1. P(CH3)2 adsorbed on Cu(111): rev-vdW-DF2 d_min(P–Cu), adsorbate P to surface Cu 2.24 Å, C–H bond distance in the adsorbate 1.10 Å, C–P bond distance in the adsorbate 1.85 Å